formula  space group  method  formation energy from the elements [eV/atom]
Bi6As10O23  P1  r²SCAN  -1.27
Zr5TiO12  Pc  r²SCAN+rVV10  -3.72
Mn6ZrGe6  P6/mmm, hexagonal  r²SCAN  -0.28
AlZn2AgO4  Pmn21, orthorhombic  r²SCAN  -1.84
Pd3MgK2S2  P-3m1, trigonal  r²SCAN  -0.73
Pt2Ni4Ta3  Immm, orthorhombic  r²SCAN  -0.49
AlNiSc  Pnma, orthorhombic  r²SCAN  -0.65
VWSn  P4/nmm  r²SCAN  0.10
Cu2Pd5Si  Pbam, orthorhombic  r²SCAN  -0.36
Mn8Sb16O33  P1, triclinic  r²SCAN+U  -1.65
PtBi3Ge2O11  Pnnn, orthorhombic  r²SCAN  -1.35
In3MgAs3Te  C2/m, monoclinic  r²SCAN+rVV10  -0.45
TaNCl  R-3m  r²SCAN+rVV10  -1.37
RhTaO4  P2/c  HSEsol  -2.15
Nd2Te3O12  C2/c  r²SCAN  -1.82
Y2HfO5  C2/c  r²SCAN  -3.80